Simulation summary

[an optimally tuned hybrid (PBE-based)] CsLuCdTe3 (space group Cmcm): tuned short-range Fock exchange fraction α = 38.5 %, spatial spread of the Wannier orbital on which the hybrid functional is tuned = 3.16 Å²
[an optimally tuned hybrid (PBE-based)] Li2CdGeS4 (space group Pmn21): tuned short-range Fock exchange fraction α = 33.8 %, spatial spread of the Wannier orbital on which the hybrid functional is tuned = 1.88 Å²
[an optimally tuned hybrid (PBE-based)] Ba4Sn3O10 (space group Cmce): tuned short-range Fock exchange fraction α = 25.6 %, spatial spread of the Wannier orbital on which the hybrid functional is tuned = 1.28 Å²
[an optimally tuned hybrid (PBE-based)] Pb2ZrTiO6 (PZT 50/50) (space group I4mm): tuned short-range Fock exchange fraction α = 19.5 %, spatial spread of the Wannier orbital on which the hybrid functional is tuned = 1.86 Å²